Formula	Space group	Case	Functional	Result
Pb2TiRuO6	P4/mmm	-	r²SCAN	crystal density 8.885 g/cm^3; average nearest-neighbour interatomic distance 2.124 angstrom; lattice parameter a 3.943 angstrom; length of lattice vector c 7.926 angstrom; mean Ru-site bond distance (CN = 6) 1.986 angstrom
cubic MgAu2In	Fm-3m	-	TM	near-Fermi-level density of states (DOS, window half-width ≈ 0.2 eV) 0.260 states/eV per atom; avg. Fermi velocity vF 13.58 10⁵ m/s
tetragonal TiVGe	I4/mmm	-	r²SCAN	lattice parameter a 3.594 angstrom; length of lattice vector c 13.94 angstrom; crystal density 6.326 g/cm^3; average nearest-neighbour interatomic distance 2.583 angstrom
NbPt	P2/m	on the lattice of NbRh	BLYP	near-Fermi-level density of states (DOS, window half-width ≈ 0.2 eV) 0.664 states/eV per atom